DFT results

crystal, symmetry, system, functional, remark, lowest zone-centre optic mode frequency (negative when imaginary) [cm^-1]
HfNbSiGeO8, I-4m2, -, MACE-MPA-0 (machine-learned potential), -, 134.6
WO₃, No. 221, -1.5% [110] uniaxial strain, GGA-PBE, -, -293.8
Ga₂Al₂SbAs₃, No. 115, -, PET-OMAD-S (machine-learned potential), -, 59.99
Na₂O, No. 224, -, PBE+U, -, 18.46
GeS, No. 160, -, GGA-PBEsol, -, 94.47
half-Heusler YPtSb, -, -, PW91, -, 121.6
CeO, Fm-3m, -1% biaxial strain in the (111) plane, SevenNet-0 (machine-learned potential), -, 255.6
Sc₂LuAlO₆, No. 187, -, SevenNet-0 (machine-learned potential), -, -62.10
Ge₃Si, No. 186, -2.4% equibiaxial strain in (0001), MACE-MPA-0 (machine-learned potential), -, 57.39
In4Sb3P, P-43m, +1.5% uniaxial strain along [110], MACE-MPA-0+D3(BJ) (machine-learned potential), -, 39.28
CrMoN₂, No. 164, -, SevenNet-l3i5 (machine-learned potential), -, 81.64
MoS₂, -, "2D slab, under an in-plane biaxial strain of +0.8%", REBO (force field), -, 282.1
Sb₂Te₃, -, 2D slab, LAK, -, 27.94
coesite (SiO2), C2/c, -3% biaxial strain in the (001) plane, Vashishta (force field), -, 82.07
Cd2SeTe, R3m, +2% biaxial strain in the (0001) plane, revPBE+D3(BJ), -, 27.04
Al₂AsSb, No. 156, -1% [11̄00] uniaxial strain, PET-OMAD-S+D3(BJ) (machine-learned potential), -, 38.02
Mo₆IrPt, No. 200, -, MACE-MPA-0 (machine-learned potential), -, -33.44
TiTaHfCo9, P4mm, -, SevenNet-0 (machine-learned potential), -, 73.11
t-ZrO₂, -, +1% [110] uniaxial strain, rigid-ion Morse (force field), doubtful, 204.0
Sc3C2Br, P-3m1, on the lattice of Sc3C2Cl, r2SCAN meta-GGA, -, 101.9
In₄TeSe₂S, No. 156, -, PBE+D3(BJ), -, 19.16
MgAl3B8, Pmmm, +1.2% biaxial strain in the (001) plane, PET-MAD-S 1.6 (machine-learned potential), -, 218.8
wurtzite AlSb, -, -, revPBE+D3(BJ), -, 44.29
SrBaTi₂O₆, No. 123, -, rigid-ion Morse (force field), -, 113.4
wurtzite GaP, No. 186, +4.5% equibiaxial strain in (112̄0), PET-MAD-S 1.6 (machine-learned potential), -, 88.42
MgAl, No. 166, -2% [11̄00] uniaxial strain, MEAM (force field), -, 157.7
RuSi₂, No. 225, -, SevenNet-0 (machine-learned potential), -, 161.7
C15 Au₂Na, -, -, MACE-MPA-0 (machine-learned potential), -, 48.37
SnGe2SiO8, Pmmm, -, GGA-PBE, -, 95.38
Pt₃NiGe₂Si₂, No. 6, -, PET-OMat-S (machine-learned potential), -, 45.94
Al₂PAs, No. 160, +0.75% [112̄0] uniaxial strain, GGA-PBE, -, 89.84
In5SbAs4, I-4m2, -, GFN1-xTB (tight binding), -, -27.46